First-principles data

In2AlP3 (I-4m2), Ni on Al's site by the study of a defect (r2SCAN, against HSE06's band edges) -> E_form (mid-gap Fermi level, growth conditions favoring the defect) 1.50 eV, defect formation energy E_f (most stable site, E_F at mid-gap, growth conditions favoring the defect) 1.50 eV
ZnIn2GeN4 (No. 121), point defect Mg_In by the study of a defect (r2SCAN, against HSE06's band edges) -> E_form (mid-gap Fermi level, growth conditions favoring the defect) 1.24 eV
AgMg2GaTe4 (No. 121), point defect S_i by the study of a defect (r2SCAN+rVV10, against HSE06's band edges) -> E_form (mid-gap Fermi level, growth conditions favoring the defect) 2.13 eV, formation energy of the interstitial with the Fermi level at midgap, referenced to the pure element 0.70 eV
olivine-type Er2ZnS4, point defect Sr_Er by the study of a defect (r2SCAN, against HSE06's band edges) -> E_form (mid-gap Fermi level, growth conditions favoring the defect) 0.36 eV, defect formation energy E_f (most stable site, E_F at mid-gap, growth conditions favoring the defect) 0.36 eV
MgZn2S3 (No. 36), point defect Co_i by the study of a defect (r2SCAN, against HSE06's band edges) -> E_form (mid-gap Fermi level, growth conditions favoring the defect) 2.09 eV, formation energy of the interstitial with the Fermi level at midgap, referenced to the pure element 2.09 eV
ordered InSb0.5As0.5 (No. 115), point defect H_i by the study of a defect (r2SCAN+rVV10, against HSE06's band edges) -> E_form (mid-gap Fermi level, growth conditions favoring the defect) 1.36 eV
Ag2HgSnTeS3 (No. 8), point defect Zn_i by the study of a defect (r2SCAN+rVV10, against HSE06's band edges) -> E_form (mid-gap Fermi level, growth conditions favoring the defect) 1.25 eV, formation energy of the interstitial with the Fermi level at midgap, referenced to the pure element -0.29 eV
cubic AlP, point defect P_i by the study of a defect (r2SCAN, against HSE06's band edges) -> E_form (mid-gap Fermi level, growth conditions favoring the defect) 3.39 eV, formation energy of the interstitial with the Fermi level at midgap, referenced to the pure element 3.39 eV
PrTeI (No. 59), point defect Li_i by the study of a defect (r2SCAN+rVV10, against HSE06's band edges) -> E_form (mid-gap Fermi level, growth conditions favoring the defect) -0.74 eV, formation energy of the interstitial with the Fermi level at midgap, referenced to the pure element -1.79 eV
In2SnO5 (No. 62), point defect Cu_i by the study of a defect (r2SCAN, against HSE06's band edges) -> E_form (mid-gap Fermi level, growth conditions favoring the defect) -0.30 eV, formation energy of the interstitial with the Fermi level at midgap, referenced to the pure element -0.30 eV
MgCd4Se5 (I-4), interstitial Br by the study of a defect (r2SCAN+rVV10, against HSE06's band edges, with one trapped carrier's self-interaction removed) -> E_form (mid-gap Fermi level, growth conditions favoring the defect) 2.11 eV, formation energy of the interstitial with the Fermi level at midgap, referenced to the pure element 0.99 eV
ordered CdSn0.5Si0.5P2 (No. 82), point defect As_Sn by the study of a defect (r2SCAN, against HSE06's band edges) -> E_form (mid-gap Fermi level, growth conditions favoring the defect) 1.34 eV, defect formation energy E_f (most stable site, E_F at mid-gap, growth conditions favoring the defect) 1.34 eV
NbSb3O8 (No. 1), point defect Ge_Sb by the study of a defect (r2SCAN, against HSE06's band edges) -> E_form (mid-gap Fermi level, growth conditions favoring the defect) 1.93 eV
calcite-type InBO3 (R-3c), Ag on In's site by the study of a defect (r2SCAN, against HSE06's band edges) -> E_form (mid-gap Fermi level, growth conditions favoring the defect) 2.08 eV
ordered In1.5Ga0.5O3 (No. 206), point defect Na_i by the study of a defect (r2SCAN, against HSE06's band edges) -> E_form (mid-gap Fermi level, growth conditions favoring the defect) 0.74 eV, formation energy of the interstitial with the Fermi level at midgap, referenced to the pure element -0.74 eV
n = 2 Ruddlesden–Popper Sr3Ti2O7, point defect Rh_Ti by the study of a defect (r2SCAN, against HSE06's band edges) -> E_form (mid-gap Fermi level, growth conditions favoring the defect) -0.19 eV
InS (No. 58), point defect Co_In by the study of a defect (r2SCAN, against HSE06's band edges) -> E_form (mid-gap Fermi level, growth conditions favoring the defect) 1.30 eV
Ag3PSe4 (No. 31), point defect H_i by the study of a defect (r2SCAN, against HSE06's band edges) -> E_form (mid-gap Fermi level, growth conditions favoring the defect) 1.53 eV
Lu2TiO5 (No. 63), point defect Mg_i by the study of a defect (r2SCAN, against HSE06's band edges) -> E_form (mid-gap Fermi level, growth conditions favoring the defect) -1.61 eV, formation energy of the interstitial with the Fermi level at midgap, referenced to the pure element -3.31 eV
orthorhombic ZnSnN2 (No. 33), point defect Ge_N by the study of a defect (r2SCAN, against HSE06's band edges) -> E_form (mid-gap Fermi level, growth conditions favoring the defect) 4.05 eV, defect formation energy E_f (most stable site, E_F at mid-gap, growth conditions favoring the defect) 4.05 eV
zinc-blende GaAs (No. 216), point defect Sn_Ga by the study of a defect (r2SCAN, against HSE06's band edges) -> E_form (mid-gap Fermi level, growth conditions favoring the defect) 0.29 eV
uzonite (As4S5), point defect Ge_As by the study of a defect (r2SCAN+rVV10, against HSE06's band edges) -> E_form (mid-gap Fermi level, growth conditions favoring the defect) 1.14 eV
ordered Hf0.5Ti0.5O2 (No. 18), point defect H_i by the study of a defect (r2SCAN, against HSE06's band edges, with one trapped carrier's self-interaction removed) -> E_form (mid-gap Fermi level, growth conditions favoring the defect) -0.21 eV
Cu2InAlTe4 (I-4), Pt on Cu's site by the study of a defect (r2SCAN+rVV10, against HSE06's band edges) -> E_form (mid-gap Fermi level, growth conditions favoring the defect) 1.81 eV